{"compound": "Ti6AgTe2", "space_group": "P-62m, #189", "method": "DFT-PBEsol", "C44 [GPa]": 51.82, "Poisson's ratio (Hill)": 0.331, "aggregate compressional wave velocity V_P [km s⁻¹]": 5.323, "polycrystalline shear wave velocity [km s⁻¹]": 2.674, "θ_D^el [K]": 341.5}
{"compound": "TiVC2", "space_group": "P63/mmc, #194", "method": "MACE-MPA-0 (machine-learned potential)", "C44 [GPa]": 209.6, "Poisson's ratio (Hill)": 0.253, "aggregate compressional wave velocity V_P [km s⁻¹]": 10.43, "polycrystalline shear wave velocity [km s⁻¹]": 5.995, "θ_D^el [K]": 936.9}
{"compound": "In3Ga2AlN6", "space_group": "P3m1, #156", "method": "GFN1-xTB (tight binding)", "C44 [GPa]": 29.10, "Poisson's ratio (Hill)": 0.319, "Vickers hardness H_V from an empirical formula [GPa]": 5.389, "aggregate compressional wave velocity V_P [km s⁻¹]": 4.940, "polycrystalline shear wave velocity [km s⁻¹]": 2.548, "θ_D^el [K]": 344.6}
{"compound": "Zn4Cu2Ga", "space_group": "I4/mmm", "method": "PET-OMat-S (machine-learned potential)", "C44 [GPa]": 49.09, "Poisson's ratio (Hill)": 0.382}
{"compound": "Sn5Ge2Si3", "space_group": "R3m, #160", "method": "PET-OMAD-S (machine-learned potential)", "C44 [GPa]": 19.56, "Poisson's ratio (Hill)": 0.317, "Vickers hardness H_V from an empirical formula [GPa]": 3.244, "aggregate compressional wave velocity V_P [km s⁻¹]": 4.012, "polycrystalline shear wave velocity [km s⁻¹]": 2.079, "θ_D^el [K]": 229.5}
{"compound": "HfTaMoRu", "space_group": "P4mm", "method": "SevenNet-l3i5 (machine-learned potential)", "C44 [GPa]": 28.03, "Poisson's ratio (Hill)": 0.417, "aggregate compressional wave velocity V_P [km s⁻¹]": 4.047, "polycrystalline shear wave velocity [km s⁻¹]": 1.526, "θ_D^el [K]": 200.3}
{"compound": "RbNaAl2Si2", "space_group": "P4mm, #99", "method": "PET-OMat-S (machine-learned potential)", "C44 [GPa]": 7.02, "Poisson's ratio (Hill)": 0.216, "aggregate compressional wave velocity V_P [km s⁻¹]": 3.484, "polycrystalline shear wave velocity [km s⁻¹]": 2.098, "θ_D^el [K]": 233.4}
{"compound": "ZrTi2Ru", "space_group": "P4/mmm", "method": "PET-OMat-S (machine-learned potential)", "C44 [GPa]": 57.82, "Poisson's ratio (Hill)": 0.305, "aggregate compressional wave velocity V_P [km s⁻¹]": 5.497, "polycrystalline shear wave velocity [km s⁻¹]": 2.913, "θ_D^el [K]": 374.9}
{"compound": "In5Al2As4Sb3", "space_group": "R3m, #160", "method": "SevenNet-l3i5 (machine-learned potential)", "C44 [GPa]": 15.98, "Poisson's ratio (Hill)": 0.325, "Vickers hardness H_V from an empirical formula [GPa]": 2.756, "aggregate compressional wave velocity V_P [km s⁻¹]": 3.752, "polycrystalline shear wave velocity [km s⁻¹]": 1.911, "θ_D^el [K]": 203.7}
{"compound": "MoPtNi2", "space_group": "I4/mmm, #139", "method": "PET-OMat-S (machine-learned potential)", "C44 [GPa]": 136.5, "Poisson's ratio (Hill)": 0.333, "aggregate compressional wave velocity V_P [km s⁻¹]": 5.245, "polycrystalline shear wave velocity [km s⁻¹]": 2.625, "θ_D^el [K]": 371.5}
{"compound": "Ti2NiAg", "space_group": "P4mm, #99", "method": "PET-OMat-S (machine-learned potential)", "C44 [GPa]": 77.14, "Poisson's ratio (Hill)": 0.311, "aggregate compressional wave velocity V_P [km s⁻¹]": 5.177, "polycrystalline shear wave velocity [km s⁻¹]": 2.711, "θ_D^el [K]": 363.1}
{"compound": "Cd5SeTe4", "space_group": "R3m, #160", "method": "PET-OMat-S (machine-learned potential)", "C44 [GPa]": 11.76, "Poisson's ratio (Hill)": 0.333, "aggregate compressional wave velocity V_P [km s⁻¹]": 3.147, "polycrystalline shear wave velocity [km s⁻¹]": 1.574, "θ_D^el [K]": 160.7}
{"compound": "CsBrCl2", "space_group": "P63/mmc, #194", "method": "PBEsol+D4", "C44 [GPa]": -0.95}
{"compound": "BaScPdCd", "space_group": "R3m, #160", "method": "MACE-MPA-0 (machine-learned potential)", "C44 [GPa]": 14.70, "Poisson's ratio (Hill)": 0.324, "aggregate compressional wave velocity V_P [km s⁻¹]": 2.743, "polycrystalline shear wave velocity [km s⁻¹]": 1.400, "θ_D^el [K]": 150.3}
{"compound": "Sr2AuGa3", "space_group": "P-6m2, #187", "method": "SevenNet-0 (machine-learned potential)", "C44 [GPa]": 9.42, "Poisson's ratio (Hill)": 0.365, "aggregate compressional wave velocity V_P [km s⁻¹]": 2.663, "polycrystalline shear wave velocity [km s⁻¹]": 1.227, "θ_D^el [K]": 138.1}
{"compound": "Ag5In", "space_group": "P-62m, #189", "method": "SevenNet-0 (machine-learned potential)", "C44 [GPa]": 13.62, "Poisson's ratio (Hill)": 0.415, "aggregate compressional wave velocity V_P [km s⁻¹]": 3.315, "polycrystalline shear wave velocity [km s⁻¹]": 1.260, "θ_D^el [K]": 160.3}
{"compound": "HfAuZn4", "space_group": "P6/mmm, #191", "method": "SevenNet-0 (machine-learned potential)", "C44 [GPa]": 9.83, "Poisson's ratio (Hill)": 0.410, "aggregate compressional wave velocity V_P [km s⁻¹]": 3.738, "polycrystalline shear wave velocity [km s⁻¹]": 1.457, "θ_D^el [K]": 194.1}
{"compound": "Sr2Mg2SiGe", "space_group": "P4mm, #99", "method": "PET-MAD-S 1.6 (machine-learned potential)", "C44 [GPa]": 35.14, "Poisson's ratio (Hill)": 0.191, "aggregate compressional wave velocity V_P [km s⁻¹]": 5.072, "polycrystalline shear wave velocity [km s⁻¹]": 3.134, "θ_D^el [K]": 348.1}
{"compound": "Co4Ti3Fe", "space_group": "Im-3m, #229", "method": "DFT-PBEsol", "C44 [GPa]": 54.44, "maximum atom-resolved spin moment [μ_B]": 2.471, "Poisson's ratio (Hill)": 0.447}
{"compound": "PbGe2Si5", "space_group": "I-42m, #121", "method": "DFT-PBEsol", "C44 [GPa]": 60.65, "Poisson's ratio (Hill)": 0.228, "aggregate compressional wave velocity V_P [km s⁻¹]": 5.561, "polycrystalline shear wave velocity [km s⁻¹]": 3.303, "θ_D^el [K]": 384.9}
{"compound": "CaLa2PtO", "space_group": "P4/mmm, #123", "method": "SevenNet-l3i5 (machine-learned potential)", "C44 [GPa]": 17.03, "Poisson's ratio (Hill)": 0.369, "aggregate compressional wave velocity V_P [km s⁻¹]": 3.440, "polycrystalline shear wave velocity [km s⁻¹]": 1.570, "θ_D^el [K]": 183.4}
{"compound": "Sc2RuPd", "space_group": "P4/mmm", "method": "SevenNet-0 (machine-learned potential)", "C44 [GPa]": 16.71, "Poisson's ratio (Hill)": 0.436, "aggregate compressional wave velocity V_P [km s⁻¹]": 4.812, "polycrystalline shear wave velocity [km s⁻¹]": 1.621, "θ_D^el [K]": 212.1}
{"compound": "InAl3SbAs3", "space_group": "P3m1", "method": "PET-OMAD-S (machine-learned potential)", "C44 [GPa]": 25.19, "Poisson's ratio (Hill)": 0.286, "Vickers hardness H_V from an empirical formula [GPa]": 4.436, "aggregate compressional wave velocity V_P [km s⁻¹]": 4.732, "polycrystalline shear wave velocity [km s⁻¹]": 2.590, "θ_D^el [K]": 291.3}
{"compound": "In2Al3As4Bi", "space_group": "R3m, #160", "method": "PET-OMAD-S (machine-learned potential)", "C44 [GPa]": 22.95, "Poisson's ratio (Hill)": 0.298, "aggregate compressional wave velocity V_P [km s⁻¹]": 4.164, "polycrystalline shear wave velocity [km s⁻¹]": 2.234, "θ_D^el [K]": 248.7}
{"compound": "Al4NPAs2", "space_group": "I-4, #82", "method": "PET-OMAD-S+D3(BJ) (machine-learned potential)", "C44 [GPa]": 61.22, "Poisson's ratio (Hill)": 0.302, "Vickers hardness H_V from an empirical formula [GPa]": 6.873, "aggregate compressional wave velocity V_P [km s⁻¹]": 6.753, "polycrystalline shear wave velocity [km s⁻¹]": 3.595, "θ_D^el [K]": 457.7}
{"compound": "SrHfPt2", "space_group": "P4/mmm, #123", "method": "SevenNet-l3i5 (machine-learned potential)", "C44 [GPa]": 21.77, "Poisson's ratio (Hill)": 0.376, "aggregate compressional wave velocity V_P [km s⁻¹]": 3.326, "polycrystalline shear wave velocity [km s⁻¹]": 1.484, "θ_D^el [K]": 180.0}
{"compound": "ScCu5S", "space_group": "P4/mmm, #123", "method": "SevenNet-l3i5 (machine-learned potential)", "C44 [GPa]": 19.76, "Poisson's ratio (Hill)": 0.410}
{"compound": "ZrRhNiIn", "space_group": "F-43m, #216", "method": "DFT-PBEsol", "C44 [GPa]": 72.79, "Poisson's ratio (Hill)": 0.386, "aggregate compressional wave velocity V_P [km s⁻¹]": 4.871, "polycrystalline shear wave velocity [km s⁻¹]": 2.101, "θ_D^el [K]": 280.4}
{"compound": "Cd3Hg2Te5", "space_group": "R3m", "method": "Stillinger-Weber (force field)", "C44 [GPa]": 15.81, "Poisson's ratio (Hill)": 0.318, "aggregate compressional wave velocity V_P [km s⁻¹]": 3.125, "polycrystalline shear wave velocity [km s⁻¹]": 1.613, "θ_D^el [K]": 166.2}
{"compound": "HgZnS2", "space_group": "P3m1, #156", "method": "PET-OMAD-S (machine-learned potential)", "C44 [GPa]": 19.94, "Poisson's ratio (Hill)": 0.347, "aggregate compressional wave velocity V_P [km s⁻¹]": 3.897, "polycrystalline shear wave velocity [km s⁻¹]": 1.885, "θ_D^el [K]": 224.7}
{"compound": "Hf2CrIn", "space_group": "P4/mmm, #123", "method": "PET-OMat-S (machine-learned potential)", "C44 [GPa]": 47.54, "Poisson's ratio (Hill)": 0.350, "aggregate compressional wave velocity V_P [km s⁻¹]": 3.701, "polycrystalline shear wave velocity [km s⁻¹]": 1.778, "θ_D^el [K]": 221.8}
{"compound": "Pb2CdSnS4", "space_group": "R-3m, #166", "method": "PET-OMat-S (machine-learned potential)", "C44 [GPa]": 27.57, "Poisson's ratio (Hill)": 0.336, "aggregate compressional wave velocity V_P [km s⁻¹]": 3.603, "polycrystalline shear wave velocity [km s⁻¹]": 1.792, "θ_D^el [K]": 205.1}